Computed values

- GeSi7 [R3m]: r2SCAN meta-GGA modulus of rigidity (G) 67 GPa, Young's modulus 163 GPa
- rock-salt titanium monocarbide: r2SCAN, quasi-harmonic to first order average linear CTE at 300 K (r2SCAN) 5.9 10⁻⁶/K, average linear thermal expansion coefficient from 300 to 1000 K calculated with r2SCAN 7.5 10⁻⁶/K, r2SCAN-calculated mean Grüneisen constant at 300 K 1.62, thermal pressure coefficient αK_T at 300 K calculated with r²SCAN 4.53 MPa/K; vs lab value: linear thermal expansion coefficient 7.4 10⁻⁶/K (B1 (NaCl), MC_x)
- Na5SiP3 [P2_1/c]: r2SCAN meta-GGA formation energy per atom -0.55 eV per atom
- dolomite CaMg(CO3)2 [R-3]: r2SCAN meta-GGA K0 99 GPa; vs lab value: bulk modulus 94 GPa (dolomite)
- TaCuRb2Se4 [Fddd]: HSE06 with spin-orbit coupling offset of the lowest direct bandgap above the fundamental bandgap (HSE06 hybrid functional with spin–orbit interaction) 0.17 eV, HSE06 band gap reduction due to spin-orbit coupling 0.06 eV
- Ca5P8 [C2/m], (010) surface: r2SCAN meta-GGA specific surface energy 0.72 J m-2
- Al2Th [Fd-3m]: r2SCAN meta-GGA net spin moment 0.00 μ_B/atom
- ZnSiAsP [I2_12_12_1]: r2SCAN+rVV10 net spin moment 0.00 μ_B/atom
- Mn2Fe5Al [P4/mmm], double counting: fixed, bands: pbesol, kelvin: 600: PBEsol+DMFT at 600 K with a fixed double counting, paramagnetic DMFT gap in the paramagnetic phase 0.0 eV, long-time μ_loc (DMFT) 2.76 μ_B, maximum instantaneous local moment along a single axis (DMFT) 3.12 μ_B
- SnHgLi2Te4 [I-42m]: AFQMC on cohesion (with the RPA's size correction) cohesive energy from auxiliary-field quantum Monte Carlo 2.66 eV per atom, relative correlation contribution to the cohesive energy 46 %
- Cr6O11 [P-1]: r2SCAN+U net spin moment 0.82 μ_B/atom
- ordered InSb0.125As0.875 [F-43m]: HSE06 hybrid DFT bulk modulus K at the HSE06 level 54 GPa, G_HSE06 29 GPa, HSE06 Young's modulus 73 GPa